First-principles data

When the N_O defect in monoclinic HfO2 [P2_1/c] (charge +2, spin 1/2, on the O site with 3 Hf at a mean 2.08 Å, about C1 symmetry, nucleus: Hf with 6 O at 2.03 to 2.28 Å and 1 N at 2.14 Å, 2.14 Å from the atom with the most spin) is calculated with DD-PBE0 on HSE06 geometries (remark: the isotropic part lacks core polarization), the A_iso(¹⁷⁷Hf) is -9.69 MHz and the ¹⁷⁷Hf anisotropic hyperfine parameter b (A∥ = a + 2b) is 0.90 MHz.